First-principles data

MgSbBiS [P4/nmm], at 3 GPa by PBEsol → near-Fermi-level density of states (DOS, window half-width ≈ 0.2 eV) 0.125 states/eV per atom
TaZrCN [P4/mmm] by PBEsol → near-Fermi-level density of states (DOS, window half-width ≈ 0.2 eV) 0.319 states/eV per atom, ⟨vF⟩ 8.918 10⁵ m/s
VNbC2 [R-3m] by PBE → near-Fermi-level density of states (DOS, window half-width ≈ 0.2 eV) 0.515 states/eV per atom
CoCu3 [R-3m] by PBE → near-Fermi-level density of states (DOS, window half-width ≈ 0.2 eV) 0.620 states/eV per atom, ⟨vF⟩ 4.502 10⁵ m/s, spin polarization P close to the Fermi level -47.10 %, largest local magnetic moment (spin contribution) 1.552 Bohr magnetons
La3Al [Pm-3m], on the lattice of La3Sn by PBE+D3(BJ) → near-Fermi-level density of states (DOS, window half-width ≈ 0.2 eV) 1.297 states/eV per atom
GeSiCSn [R3m], +3% shear strain between [1-100] and [11-20] by PBE → near-Fermi-level density of states (DOS, window half-width ≈ 0.2 eV) 0.036 states/eV per atom, elastic strain energy 3.679 meV/atom, tangential stress 2.037 GPa
Ga2Sb2PAs3 [Cm] by PBE+D4 (remark: doubtful) → near-Fermi-level density of states (DOS, window half-width ≈ 0.2 eV) 0.091 states/eV per atom
TiTaCSi [R3m], on the lattice of ZrTaCSi by PBE → near-Fermi-level density of states (DOS, window half-width ≈ 0.2 eV) 0.768 states/eV per atom, ⟨vF⟩ 3.517 10⁵ m/s